Simulation summary

Q: What does optB88-vdW give for the point defect Cl$_{S}$ (site 2 of 3) in ordered PbS$_{0.875}$Se$_{0.125}$ [Cmmm] (sublattice concentration 1/14) (remark: doubtful: it includes the strain energy of another functional's geometry)?
A: The energy of substitution is -0.24 eV.

Task: estimate the HISS result for the point defect Sn$_{Tl}$ (10-fold site) in Sr$_{5}$Tl$_{3}$ [Fmmm] (sublattice concentration 1/12).
Answer: average DOS within approximately ±0.4 eV of the Fermi level 0.763 states/eV per atom